Calculated properties

## Ag3Zr3S8 (R-3m)
r2SCAN results
lightness (L*): 63
a* value: -1
CIELAB yellow-blue coordinate b*: -5
chroma in the CIE L*a*b* colour space: 5

## Sr3NiC4 (C2/m, monoclinic)
r2SCAN results
lightness (L*): 58
a* value: 5
CIELAB yellow-blue coordinate b*: -5
chroma in the CIE L*a*b* colour space: 7

## MgIn2Ga6 (P6/mmm)
r2SCAN results
lightness (L*): 96
a* value: 0.00
CIELAB yellow-blue coordinate b*: 0.00
chroma in the CIE L*a*b* colour space: 0.00

## LaCo2As2 (P4/nmm)
r2SCAN results
lightness (L*): 71
a* value: 4
CIELAB yellow-blue coordinate b*: 4
chroma in the CIE L*a*b* colour space: 6